Simulation summary

1. Y on Hf's site near the interface of monoclinic HfO2(001) on amorphous SiO2, 0.9 Å into the monoclinic HfO2 from interface 2, at a site bonded to 7 O: HISS (remark: one site in one model; a metastable level in HSE06; involves a charge at which the stack's own anions bond to each other; the same calculation in HSE06 missed its lab check) Fermi level above the monoclinic HfO2 VBM at which charge states +1 and 0 have equal formation energy 2.07 eV